Calculated properties

With HSE06 ΔSCF on r2SCAN+rVV10 geometries, we obtain for an N atom (in a molecule with no bond to the surface; bonded to H and 2 C; accepting an H bond from O) of intact adsorbed HNEtMe on amorphous SiO2 with 4.1 OH per nm² (coverage 0.69 per nm²) (remark: not checked against measurements; one small patch, and a learned potential made the glass; the surface is metastable, as it has a lower form; at best metastable, as a reacted form is lower) a core-level N 1s binding-energy shift (relative to N bonded to H and 2 C in gaseous HNEtMe) of 0.70 eV.
Calculations on an N atom (in C2H6N; bonded to 2 C, and to 2 Cu of the surface) of the adsorbed product of the step SiMe3(NMe2) → SiMe3* + NMe2* on pristine Cu(110) (at a coverage of 0.93/nm²) with PBEsol ΔSCF on r2SCAN+rVV10 geometries (remark: not checked against measurements; the product may have lower forms) yield a core-level N 1s binding-energy shift (relative to N bonded to 2 C and Si in gaseous SiMe3(NMe2), after adding the adsorbate-free surface's work function) of -1.42 eV.
Calculations on Ir on Ga's site in wurtzite GaN (P63mc) (charge +2, atom: N with 1 Ir at 1.93 Å and 3 Ga at 2.02 Å, 1.9 Å from the defect) with HSE06 ΔSCF on r2SCAN geometries (remark: such values missed their lab check) yield a N 1s XPS chemical shift relative to the defect-free host of 1.84 eV.
With HSE06 ΔSCF, we obtain for an N atom (bonded to 2 Al at 1.88 to 1.97 Å, 1 Si at 1.93 Å and 1 Ga at 2.12 Å; 3.3 Å from the defect's centre; 0.4 Å into the Al0.25Ga0.75N from the interface at the N face (000-1) of Al0.25Ga0.75N) at an N vacancy (charge +1; 3.3 Å into the Al0.25Ga0.75N from the interface at the N face (000-1) of Al0.25Ga0.75N) in a stack of Si3N4 on polar Al0.25Ga0.75N surfaces (remark: atoms' shifts narrowly missed their lab check; one small model of the interface) a ΔBE (N 1s, same atom, with defect minus without) of 0.51 eV.